{"compound": "unsupported 8-cation-layer ZrO2 (110) slab cleaved from the monoclinic P21/c phase", "system": "NH3 coverage of 3 per 39 Å² on each side", "method": "LDA on r2SCAN+rVV10 geometries", "remark": "not checked against measurements; some molecules are loosely bound and turn easily; sensitive to the arrangement of H", "magnitude of the difference between its faces' vacuum levels [eV]": 0.00}